First-principles data

DFT-r2SCAN run on cobalt at the [1-10] tilt Σ11 (332) symmetric coincidence-site-lattice grain boundary in FCC Cu, Cu-site substitution, d = 3.6 Å from the GB plane, GB area per solute 1.20 nm² (remark: this method missed its lab check) finished: energy change on moving the solute from a substitutional site in bulk Cu to the segregation site = 0.01 eV